Computed values

When a near-interface Si dangling-bond defect backed by one Si and two O in SiO2 on Si(001) (model 2) (0.9 Å into the amorphous SiO2 from interface 1, total charge +1, reaction: Si-H → bare Si + H in a nearby bond) is calculated with r2SCAN (remark: one path at one site in one model; only H's modes are counted; the same calculation in HSE06 missed its lab check), the zero-point energy of the transition state minus that of the reactant state, with hydrogen is -0.101 eV, the ZPE correction to the forward barrier (D) is -0.072 eV, the ZPVE correction to the reverse reaction barrier with H is -0.095 eV, the change in reverse barrier height due to zero-point energy, D case is -0.067 eV, the zero-point vibrational energy (ZPVE) correction to the energy of reaction, with H is -0.006 eV and the change in reaction energy due to zero-point energy, deuterated is -0.004 eV.